First-principles data

compound	symmetry	system	functional	remark	result
GaFeV	-	thin film exposing the (110) face, roughly 10 angstroms thick	optB88-vdW	-	density of states within about 0.2 eV of the Fermi level 0.920 states/eV per atom
IrRh3	Pmmm	(110) surface, 10.9 Å film	r2SCAN+SOC	doubtful	density of states within about 0.2 eV of the Fermi level 1.325 states/eV per atom
BiGa4In	-	thin film exposing the (11-20) face, approx. thickness 7 Å, Ge instead of the outermost Ga	HSE	-	density of states within about 0.2 eV of the Fermi level 0.450 states/eV per atom
MoTiZr2Se8	C2/m	two-dimensional (2D) nanosheet, 2 ML	r²SCAN	-	density of states within about 0.2 eV of the Fermi level 0.496 states/eV per atom
(010)-oriented ordered Hf1.5Zr0.5CN surface	C2/m	4.9 Å thin film	r²SCAN	-	density of states within about 0.2 eV of the Fermi level 0.338 states/eV per atom
Zn6AgZr2	P6/mmm	-	vdW-DF3-opt2	-	density of states within about 0.2 eV of the Fermi level 0.564 states/eV per atom
CrCuSrAs2	I-4m2	-	WC	-	density of states within about 0.2 eV of the Fermi level 0.424 states/eV per atom; spin polarisation near the Fermi level 98.10 %; largest spin moment on one atom 2.972 μB
AuNiTi2	P4mm	-	GGA-PBEsol	-	density of states within about 0.2 eV of the Fermi level 0.765 states/eV per atom; mean Fermi velocity 2.767 10⁵ m/s; shear modulus (Hill average) 65.55 GPa; Young's modulus (Hill average) 173.2 GPa; elastic constant C11 208.8 GPa; elastic constant C12 135.5 GPa
SnTi3	-	thin film exposing the (110) face, approx. thickness 10 Å, In instead of the outermost Sn	GGA-PBEsol	-	density of states within about 0.2 eV of the Fermi level 1.377 states/eV per atom; spin polarisation near the Fermi level 8.55 %; largest spin moment on one atom 0.686 μB
(110)-oriented Cu4Pt5W surface	P4/mmm	7.8 Å thin film	r²SCAN	-	density of states within about 0.2 eV of the Fermi level 0.597 states/eV per atom
HfGaAl	P4/nmm	-	optB88-vdW	-	density of states within about 0.2 eV of the Fermi level 0.387 states/eV per atom
(110)-oriented Pt4Ru5 surface	I4/mmm	11.5 Å thin film	HSE	-	density of states within about 0.2 eV of the Fermi level 0.730 states/eV per atom